Formula, Space group, Method, Volume [Å³ per atom]
monoclinic ordered BiPTe2I1.5Br0.5, Cm, HSE06+D3(BJ), 32